Simulation summary

[r2SCAN] CaIr2As2 [I4/mmm], on the lattice of CaCo2As2: average nearest-neighbor distance ⟨dNN⟩ = 2.519 Å, average of the 4 shortest interatomic distances from the Ir site = 2.418 Å
[PBE+D3(BJ)] PbFCl-type CaHBr, +2% biaxial (001) strain at constant perpendicular cell length: average nearest-neighbor distance ⟨dNN⟩ = 2.563 Å, shortest Ca–X distance (X in the first shell) = 2.322 Å, longest Ca bond length in the first coordination shell = 2.322 Å